Simulation summary

1. InGa2Sb3 (space group Cc): r2SCAN+rVV10 crystallographic density Dx 5.65 g/cc, E_compound − E_competing phases 7 meV per atom, cohesive energy (E_coh) 3.05 eV/atom
2. sodium protactinium oxide (NaPa₃O₈) (space group #221), temperature: 300: DFT-r2SCAN c-axis lattice thermal conductivity at 300 K from the Boltzmann transport equation with r2SCAN 7.91 W m⁻¹ K⁻¹
3. TbAu3In2 (space group P63/mmc): DFT-PBEsol (remark: 4f moments left out) magnetic moment 0.0 μ_B/atom
4. LiPtHg intermetallic (space group #216): r2SCAN+rVV10 crystallographic density Dx 11.26 g/cc, cohesive energy (E_coh) 2.97 eV/atom, total DOS at the Fermi energy 0.216 per eV per atom
5. Sc3B4O (space group P63/mmc): DFT-r2SCAN crystallographic density Dx 3.93 g/cc, E_compound − E_competing phases 1 meV per atom, cohesive energy (E_coh) 6.47 eV/atom, total DOS at the Fermi energy 0.25 per eV per atom
6. Y2BiTe3 (space group P-4m2), (110) surface: r2SCAN+rVV10 work function 4.2 eV
7. ScCoSn (space group P-62m): DFT-r2SCAN largest atom-resolved magnetic moment 1.22 Bohr magnetons, volume magnetization μ0M 0.00 T, absolute DOS spin polarization at EF 0.00 %, min(E_non-FM) − EFM -10 meV per magnetic atom
8. strontium iridium oxide (Sr₄Ir₆O₁₉) (space group #197): DFT-r2SCAN enthalpy of formation -1.6 eV/atom